Simulation summary

DFT-r2SCAN gives the point defect B(As) (q = 0) in Ga2AlBAs4 (space group P-42m, #111) (64-atom simulation cell) an average nearest-neighbor outward relaxation at the defect site of -0.287 Å and a maximum displacement of a host atom from its unrelaxed position of 0.338 Å.
DFT-r2SCAN gives the point defect V(Ti) (q = 0) (site 2 of 2) in SrPbTi2O6 (space group C2/m, #12) (40-atom simulation cell) an average nearest-neighbor outward relaxation at the defect site of 0.419 Å and a maximum displacement of a host atom from its unrelaxed position of 3.110 Å.
DFT-r2SCAN gives the point defect V(La) (q = 0) in La2CrIr3P4 (space group P-4m2, #115) (30-atom simulation cell) (remark: not the ground state) an average nearest-neighbor outward relaxation at the defect site of -0.019 Å and a maximum displacement of a host atom from its unrelaxed position of 0.107 Å.
DFT-r2SCAN gives the point defect V(Zn) (q = 0) in MgCdZn2O4 (space group Pmm2, #25) (32-atom simulation cell) an average nearest-neighbor outward relaxation at the defect site of 0.282 Å and a maximum displacement of a host atom from its unrelaxed position of 0.334 Å.
DFT-r2SCAN predicts that the point defect V(Rh) (q = 0) (11-fold site) in TaRh2 (space group P6_3/mmc, #194) (36-atom simulation cell) has an average nearest-neighbor outward relaxation at the defect site of -0.113 Å and a maximum displacement of a host atom from its unrelaxed position of 0.291 Å.
DFT-r2SCAN gives the point defect Ca(Au) (q = 0) (site 1 of 3) in Ca6Au5Cu (space group Cmmm, #65) (36-atom simulation cell) an average nearest-neighbor outward relaxation at the defect site of 0.229 Å and a maximum displacement of a host atom from its unrelaxed position of 0.296 Å.
DFT-r2SCAN predicts that a neutral In-on-Zn antisite in AgZn4In (space group F-43m) (24-atom cell) has an average nearest-neighbor outward relaxation at the defect site of 0.102 Å and a maximum displacement of a host atom from its unrelaxed position of 0.142 Å.
DFT-PBEsol predicts that a neutral Sb vacancy in U2SbN2 (space group I4/mmm) (25-atom cell) has an average nearest-neighbor outward relaxation at the defect site of -0.021 Å and a maximum displacement of a host atom from its unrelaxed position of 0.094 Å.
DFT-PBEsol predicts that a neutral Al-on-Ti antisite in Ti2MnFePt2Al2 (space group P-4m2) (32-atom cell) has an average nearest-neighbor outward relaxation at the defect site of -0.013 Å and a maximum displacement of a host atom from its unrelaxed position of 0.031 Å.
DFT-r2SCAN predicts that the point defect V(Fe) (q = 0) (site 2 of 4) in Ti3Fe8Pt (space group P3m1, #156) (36-atom simulation cell) (remark: doubtful: the result may have an error that comes from the set-up or the analysis) has an average nearest-neighbor outward relaxation at the defect site of -0.112 Å.
DFT-PBEsol predicts that the point defect V(Ag) (q = 0) in AuAgTe4 (space group P2/c, #13) (24-atom simulation cell) has an average nearest-neighbor outward relaxation at the defect site of -0.053 Å and a maximum displacement of a host atom from its unrelaxed position of 0.163 Å.
DFT-r2SCAN predicts that the point defect V(Ga) (q = 0) (next to 1 N) in Ga5NAs4 (space group Imm2, #44) (30-atom simulation cell) (remark: doubtful: the result may have an error that comes from the set-up or the analysis) has an average nearest-neighbor outward relaxation at the defect site of 0.281 Å.
DFT-r2SCAN gives the point defect V(Y) (q = 0) (next to 3 As, 2 P and 1 S) in Y8As4P3S (space group R-3m, #166) (32-atom simulation cell) an average nearest-neighbor outward relaxation at the defect site of 0.041 Å and a maximum displacement of a host atom from its unrelaxed position of 0.097 Å.
DFT-PBEsol predicts that the point defect Ge(Si) (q = 0) (site 2 of 8) in Sn3Ge3Si8 (space group P1, #1) (42-atom simulation cell) has an average nearest-neighbor outward relaxation at the defect site of 0.038 Å and a maximum displacement of a host atom from its unrelaxed position of 0.039 Å.
DFT-r2SCAN gives a neutral Zn vacancy in BaSrAg2Zn2 (space group P-3m1) (24-atom cell) an average nearest-neighbor outward relaxation at the defect site of 0.094 Å and a maximum displacement of a host atom from its unrelaxed position of 0.097 Å.
DFT-r2SCAN predicts that the point defect La(Ag) (q = 0) (next to 6 Ag, 3 Ba, 4 Ca and 1 La) in BaCa2LaAg4 (space group R-3m, #166) (32-atom simulation cell) has an average nearest-neighbor outward relaxation at the defect site of 0.006 Å and a maximum displacement of a host atom from its unrelaxed position of 0.245 Å.
DFT-r2SCAN gives the point defect V(Pt) (q = 0) (next to 8 Cu, 1 Ge and 3 Pt) in Pt4Cu5Ge (space group P-1, #2) (30-atom simulation cell) an average nearest-neighbor outward relaxation at the defect site of -0.058 Å and a maximum displacement of a host atom from its unrelaxed position of 0.171 Å.
DFT-PBEsol predicts that a neutral O vacancy (site 2 of 4) in SrCaU2O8 (space group P2/m) (24-atom cell) has an average nearest-neighbor outward relaxation at the defect site of -0.119 Å and a maximum displacement of a host atom from its unrelaxed position of 0.527 Å.
DFT-r2SCAN predicts that the point defect V(Au) (q = 0) in PdAu2Al6 (space group C2/m, #12) (45-atom simulation cell) has an average nearest-neighbor outward relaxation at the defect site of -0.098 Å and a maximum displacement of a host atom from its unrelaxed position of 0.126 Å.
DFT-r2SCAN predicts that the point defect V(Te) (q = 0) (site 1 of 2) in BaMo6Te6 (space group P-6, #174) (26-atom simulation cell) has an average nearest-neighbor outward relaxation at the defect site of 0.010 Å and a maximum displacement of a host atom from its unrelaxed position of 0.097 Å.
r2SCAN+D3(BJ) predicts that the point defect Te(Mg) (q = 0) in MgGa2Te4 (space group R-3m, #166) (28-atom simulation cell) has an average nearest-neighbor outward relaxation at the defect site of 0.151 Å and a maximum displacement of a host atom from its unrelaxed position of 0.168 Å.
DFT-r2SCAN predicts that the point defect V(Cd) (q = 0) in Mg2CdZnO4 (space group P4/mmm, #123) (32-atom simulation cell) has an average nearest-neighbor outward relaxation at the defect site of 0.045 Å and a maximum displacement of a host atom from its unrelaxed position of 0.086 Å.
DFT-r2SCAN gives a neutral Li-on-Ta antisite in LiBa4Ta3O12 (space group Im-3m) (40-atom cell) an average nearest-neighbor outward relaxation at the defect site of 0.106 Å and a maximum displacement of a host atom from its unrelaxed position of 0.140 Å.
DFT-r2SCAN predicts that a neutral Sb vacancy in La4SnSbSe2 (space group P2/m) (32-atom cell) has an average nearest-neighbor outward relaxation at the defect site of 0.014 Å and a maximum displacement of a host atom from its unrelaxed position of 0.044 Å.